Simulation summary

Calculations on a surface Hf atom (bonded to 6 O, and to O of the adsorbate; 1.8 Å below the adsorbate-free surface's top heavy atom; one of 3 alike) beside intact adsorbed Ti(OMe)4 on monoclinic HfO2(-111) hydroxylated to 2.3 bridged and 2.3 terminal OH groups/nm² (coverage 0.76 per nm²) with r2SCAN ΔSCF on r2SCAN+rVV10 geometries (remark: its lab check passed, but had no case like this; a bond of the surface opens; less sure for a transition metal in a compound) yield a XPS chemical shift of Hf 4f7/2 from the substrate component of 0.18 eV, a Hf 4f7/2 core-level shift excluding final-state screening, relative to the same line of the substrate of 0.14 eV and a final-state relaxation term in BE(Hf 4f7/2) − BE(substrate Hf 4f7/2) of 0.04 eV.